Computed values

crystal  symmetry  case  theory  remark  result
CoAl2SO8  Cmmm  -  PBEsol  -  volume 8.5 Å³ per atom
CoNi8CuSn2  P3m1  -  MACE-MPA-0 (machine-learned potential)  -  formation energy 0.01 eV per atom
Ba3FeTa2O9  P-3m1  +3% biaxial strain in the (0001) plane  r2SCAN  -  magnetic moment 0.27 μB per atom
GaB2NP2  P3m1  -  HSE06  -  transverse speed of sound in a polycrystal 5.991 km/s; elastic Debye temperature 865.2 K
YBiO4  I41/amd  -  PBEsol  -  formation energy -1.93 eV per atom
YScAl4N6  Pm  uniaxial strain ∥ [001]: +2.4%  MACE-MPA-0 (machine-learned potential)  -  volume 10.8 Å³ per atom
YLuCr2O8  I-4m2  FM spin arrangement  PBEsol  -  volume 12.7 Å³ per atom
HfIrFeB2  I-4m2  -  RPA@PBEsol  doubtful: it includes the strain energy of another functional's geometry  formation energy -0.58 eV per atom
UFe3B2  P6/mmm  -  CHGNet 0.3.0 (machine-learned potential)  without LO-TO splitting  highest zone-center phonon 503 cm⁻¹
In8Al2N8BiSb  Pm  -  PET-MAD-S 1.6 (machine-learned potential)  -  lowest optical phonon at the zone centre (negative if imaginary) 31.89 cm⁻¹
VFeCoGa  F-43m  uniaxial strain ∥ [001]: +1.6%  PBEsol  -  calculated band gap 0.00 eV
Ta3Os  Pm-3n  -  r2SCAN  -  density of states within about 0.2 eV of the Fermi level 0.561 states/eV per atom